Simulation summary

| crystal | symmetry | case | method | remark | energy of substitution [eV] |
|---|---|---|---|---|---|
| MgMo$_2$O$_5$ | Cmcm | substitutional sulfur impurity at the oxygen site (S$_{O}$) (next to 1 Mg and 3 Mo), 1-in-30 replacement | HSE06 | doubtful: the cell isn't fully relaxed | 0.45 |